Calculated properties

Q: What does PBEsol give for Hf2AsTe2 [R-3m]?
A: The density is 9.19 g/cm³, the energy above competing phases is -18 meV/atom and the states at Fermi level is 0.33 per eV per atom.

Q: What does the Boltzmann equation for a metal (r2SCAN, scaled by Ziman's formula, with PBEsol's spin-orbit correction) give for eta-Hf3N2 [R-3m]?
A: The phonon-limited resistivity at 77 K by Ziman's formula in r2SCAN, with any correction for spin-orbit coupling is 3.80 μΩ cm.

Task: estimate the r2SCAN result for stannite CuZn2InS4.
Answer: lattice thermal conductivity in its best direction at 300 K by the Boltzmann equation in r2SCAN 13.70 W/(m K)

Task: estimate the phonons alone in r2SCAN, at 300 K result for Sc2RuZn3 intermetallic [R-3m].
Answer: mean free path of electrons at 300 K in r2SCAN 4.9 nm

Q: What does r2SCAN+rVV10 give for ZnInGeAs3 [Cm]?
A: The shear modulus is 36 GPa and the Young's modulus is 92 GPa.

Task: estimate the r2SCAN result for sinhalite (MgAlBO4).
Answer: formation energy -3.0 eV per atom

Q: What does r2SCAN give for Zr3TiZn4 intermetallic [P4/mmm]?
A: The volume is 18 Å³ per atom.

Q: What does linear response in PBEsol give for α-titanium carbosilicide?
A: The electron-phonon coupling λ is 0.28.